DFT results

Ag4MnSb2S6 in P21/c | r2SCAN meta-GGA | quadrupole coupling size (Sb) 321 MHz | highest NQR line (Sb) 95.6 MHz